crystal  case  method  remark  ionisation energy (from the bulk band edge, face with the higher vacuum level) [eV]  ionisation energy (from the bulk band edge, face with the lower vacuum level) [eV]
freestanding (100)-oriented monoclinic Hf₀.₅Zr₀.₅O₂ (P21/c) thin film with a thickness of 5 cation layers  Hf and Zr in alternate planes, bare  HSE06 on r2SCAN+rVV10 geometries  this method missed its lab check; the k-mesh can miss a band edge  8.58  8.32